DFT results

Within DFT-HSE06, a (010) slab of O6 Ta2 V1 in C2/m (7.4 Å thick) is found to have a calculated band gap of 2.07 eV.